Computed values

r2SCAN+rVV10 gives InMe3 adsorbed on fluorinated wurtzite ZnO(10-10), with 11.9 F per nm² (molecularly adsorbed at 0.75 per nm²) (remark: partly dissociated, with a bond stretched by over 18%; the surface is metastable, as it has a lower form; at best metastable, as a reacted form is lower in r2SCAN+rVV10; a bond of the surface opens) a shortest bond from adsorbate In to surface F of 2.23 Å, a shortest bond from adsorbate C to surface Zn of 1.98 Å and a largest change in In-C bond length on adsorption of 0.532 Å.